Simulation summary

GGA-PBE run on YMgGa (space group P-62m) finished: bulk modulus B_0 = 60 GPa
r2SCAN+rVV10 run on VTiNaO5 (space group Pmn2_1) finished: bulk modulus B_0 = 59 GPa
r²SCAN run on TlMgBa (space group P6_3/mmc) finished: bulk modulus B_0 = 25 GPa
GGA-PBE run on YLaN2 (space group R-3m) finished: bulk modulus B_0 = 138 GPa
r2SCAN+rVV10 run on RbTlTe (space group P213) finished: bulk modulus B_0 = 15 GPa
r2SCAN+rVV10 run on KCrVO6 (space group P21) finished: bulk modulus B_0 = 39 GPa
r²SCAN run on AlMn3C (space group Pm-3m), no spin finished: bulk modulus B_0 = 258 GPa
r2SCAN+rVV10 run on BiBaRb (space group Pnma) finished: bulk modulus B_0 = 19 GPa
r²SCAN run on NbTiO2 (space group R-3m) finished: bulk modulus B_0 = 240 GPa
r2SCAN+rVV10 run on Cu2NaKO4 (space group P2/m) finished: bulk modulus B_0 = 70 GPa
r2SCAN+rVV10 run on Tl2Pt3Se4 (space group P2/m) finished: bulk modulus B_0 = 58 GPa
GGA-PBE run on SnRuEr (space group Imm2) finished: bulk modulus B_0 = 113 GPa